First-principles data

According to r2SCAN, Nb5PdAu4 (space group P4/mmm) has a states at the Fermi level per eV per atom of its element (Nb 4d) of 1.04, a states at the Fermi level per eV per atom of its element (Pd 4d) of 0.28 and a states at the Fermi level per eV per atom of its element (Au 5d) of 0.17.

At the r2SCAN level, rhombohedral YSc2Fe9 (space group R-3m) shows a states at the Fermi level per eV per atom of its element (Y 4d) of 0.36, a states at the Fermi level per eV per atom of its element (Sc 3d) of 0.36 and a states at the Fermi level per eV per atom of its element (Fe 3d) of 0.52.

According to r2SCAN, orthorhombic VSnSb (space group Fddd) has a states at the Fermi level per eV per atom of its element (V 3d) of 0.78, a states at the Fermi level per eV per atom of its element (Sn 5s) of 0.029, a states at the Fermi level per eV per atom of its element (Sn 5p) of 0.18, a states at the Fermi level per eV per atom of its element (Sb 5s) of 0.022 and a states at the Fermi level per eV per atom of its element (Sb 5p) of 0.22.

According to r²SCAN+rVV10, tetragonal SrYBi (space group I4/mmm) has a states at the Fermi level per eV per atom of its element (Sr 4d) of 0.41, a states at the Fermi level per eV per atom of its element (Y 4d) of 0.95, a states at the Fermi level per eV per atom of its element (Bi 6s) of 0.010 and a states at the Fermi level per eV per atom of its element (Bi 6p) of 0.069.

At the r²SCAN+rVV10 level, BaAg2BiS4 (space group I-42m) shows a states at the Fermi level per eV per atom of its element (Ag 4d) of 0.20, a states at the Fermi level per eV per atom of its element (Ba 5d) of 0.041, a states at the Fermi level per eV per atom of its element (Bi 6s) of 0.038, a states at the Fermi level per eV per atom of its element (Bi 6p) of 0.045 and a states at the Fermi level per eV per atom of its element (S 3p) of 0.32.

At the r2SCAN level, hexagonal Zr3Ti3CoAs2 (space group P-62m) shows a states at the Fermi level per eV per atom of its element (Zr 4d) of 0.88, a states at the Fermi level per eV per atom of its element (Ti 3d) of 1.48, a states at the Fermi level per eV per atom of its element (Co 3d) of 1.05, a states at the Fermi level per eV per atom of its element (As 4s) of 0.008 and a states at the Fermi level per eV per atom of its element (As 4p) of 0.065.

According to r²SCAN+U, monoclinic Li3Fe2O6 (space group C2/m) has a states at the Fermi level per eV per atom of its element (Fe 3d) of 0.086 and a states at the Fermi level per eV per atom of its element (O 2p) of 0.066.

According to r2SCAN, Y2Cu7In3 (space group P2/m) has a states at the Fermi level per eV per atom of its element (Y 4d) of 0.89, a states at the Fermi level per eV per atom of its element (Cu 3d) of 0.11, a states at the Fermi level per eV per atom of its element (In 5s) of 0.040 and a states at the Fermi level per eV per atom of its element (In 5p) of 0.46.

According to r2SCAN, Sr3Ga3Ge2 (space group Cmcm) has a states at the Fermi level per eV per atom of its element (Sr 4d) of 0.39, a states at the Fermi level per eV per atom of its element (Ga 4s) of 0.034, a states at the Fermi level per eV per atom of its element (Ga 4p) of 0.29, a states at the Fermi level per eV per atom of its element (Ge 4s) of 0.029 and a states at the Fermi level per eV per atom of its element (Ge 4p) of 0.12.

According to r2SCAN, ScPd6Cu (space group P4/mmm) has a states at the Fermi level per eV per atom of its element (Sc 3d) of 0.33, a states at the Fermi level per eV per atom of its element (Pd 4d) of 0.90 and a states at the Fermi level per eV per atom of its element (Cu 3d) of 0.23.

According to r2SCAN, tetragonal La3In (space group I4/mmm) has a states at the Fermi level per eV per atom of its element (La 5d) of 1.26, a states at the Fermi level per eV per atom of its element (La 4f) of 0.14, a states at the Fermi level per eV per atom of its element (In 5s) of 0.025 and a states at the Fermi level per eV per atom of its element (In 5p) of 0.54.

According to r2SCAN, rhombohedral BaAgAu2 (space group R-3m) has a states at the Fermi level per eV per atom of its element (Ba 5d) of 0.33, a states at the Fermi level per eV per atom of its element (Ag 4d) of 0.025 and a states at the Fermi level per eV per atom of its element (Au 5d) of 0.040.

According to r2SCAN, orthorhombic Sc6Rh2Au (space group Immm) has a states at the Fermi level per eV per atom of its element (Sc 3d) of 0.93, a states at the Fermi level per eV per atom of its element (Rh 4d) of 0.17 and a states at the Fermi level per eV per atom of its element (Au 5d) of 0.075.

At the r2SCAN level, tetragonal Pt2AgB2 (space group I4/mmm) shows a states at the Fermi level per eV per atom of its element (Pt 5d) of 0.16, a states at the Fermi level per eV per atom of its element (Ag 4d) of 0.040 and a states at the Fermi level per eV per atom of its element (B 2p) of 0.17.

According to r2SCAN, tetragonal Y2Fe3CoSi4 (space group P-4m2) has a states at the Fermi level per eV per atom of its element (Y 4d) of 0.54, a states at the Fermi level per eV per atom of its element (Fe 3d) of 0.73, a states at the Fermi level per eV per atom of its element (Co 3d) of 0.48 and a states at the Fermi level per eV per atom of its element (Si 3p) of 0.18.

At the r2SCAN level, tetragonal Sr2Ca2In2N (space group I4_1/amd) shows a states at the Fermi level per eV per atom of its element (Sr 4d) of 0.24, a states at the Fermi level per eV per atom of its element (Ca 3d) of 0.26, a states at the Fermi level per eV per atom of its element (In 5s) of 0.015, a states at the Fermi level per eV per atom of its element (In 5p) of 0.52 and a states at the Fermi level per eV per atom of its element (N 2p) of 0.031.